Ru at the Σ9 (221)[1-10] symmetric tilt grain boundary in fcc Cu (substituting on the most compressed Cu site, one solute atom per 0.77 nm²) was studied in r²SCAN (remark: this method missed its lab check), where its solute binding energy relative to a substitutional site in bulk Cu, negative if bound equals 0.05 eV.